Simulation summary

Compound & Space group & Theory & net magnetization [μ_B/atom] \\
\hline
sodium lead cadmium chloride (NaPbCd$_2$Cl$_8$) & P2/m, #10 & r²SCAN+rVV10 & 0.1 \\
cesium plutonium niobium oxide (CsPuNbO$_6$) & Imma, #74 & r2SCAN & 0.0 \\
EuYbPd$_2$Pb$_4$ intermetallic & Amm2, #38 & r2SCAN & 0.0 \\
Ba2 F2 Sb3 Sr4 & I4/mmm, #139 & r²SCAN+rVV10 & 0.0 \\
FeOs2Be3 & P63/mmc & r2SCAN & 0.0 \\
RbGd2CuTe4 & Cmcm & r²SCAN+rVV10 & 0.0 \\
potassium lithium neptunium bromide (KLiNp$_2$Br$_8$) & P-1, #2 & r²SCAN+U & 0.7 \\
In1 Nb4 Se4 Te4 & R3m, #160 & r²SCAN+rVV10 & 0.1 \\
hafnium manganese silicide (Hf$_2$MnSi$_2$) & P4/mbm, #127 & r2SCAN & 0.5 \\
silver copper fluoride (AgCuF$_5$) & P-1, #2 & r²SCAN+U & 0.0 \\
C$_{10}$H$_{12}$CdCl$_2$CuN$_4$O$_7$ & P-1, #2 & r²SCAN+rVV10 & 0.0 \\
double perovskite NaLa$_2$OsO$_6$ & - & r2SCAN & 0.0 \\
Rb2NiMnSe4 & Fddd & r²SCAN+rVV10 & 0.0 \\
Sc6Co2As & Immm & r2SCAN & 0.0 \\
barium cobalt uranium sulfide (BaCoUS$_3$) & Cmcm, #63 & r2SCAN & 0.2 \\
cesium tungsten iodide (Cs$_2$WI$_6$) & Fm-3m, #225 & r²SCAN+U+rVV10 & 0.0 \\